Simulation summary

RPBE gives the vacancy-C pair (VW–CS) in 2H-WS₂ in P6₃/mmc, No. 194 (2H, lattice fixed at experiment, q = -2, C1) an average distance between the defect C atom and 2 neighboring S atoms of 1.804 Å.